Simulation summary

- cubic silicon monotelluride (SiTe) (space group Fm-3m): r²SCAN+rVV10 mean atomic volume 23.9 Å³ per atom
- orthorhombic TiRu7 (space group Fmm2): TM mean atomic volume 13.7 Å³ per atom